Simulation summary

| Compound | Symmetry | System | Theory | Result |
|---|---|---|---|---|
| CaBi2O6 | P-31m, no. 162 | - | MACE-MPA-0 (machine-learned potential) | Hill-averaged shear modulus G_H 35.75 GPa; isotropic Young's modulus in the Voigt–Reuss–Hill (VRH) scheme 93.41 GPa; elastic stiffness constant C11 180.1 GPa; elastic stiffness constant C12 102.0 GPa; elastic stiffness constant C13 45.67 GPa; elastic stiffness constant C33 76.98 GPa |
| Mn2Co3Ge | P-3m1 | at 6 GPa | PBEsol | magnetic moment per atom 1.50 Bohr magnetons per atom |